First-principles data

r²SCAN+rVV10 gives VIr3 (space group I4/mmm) a formation energy of -0.44 eV/atom.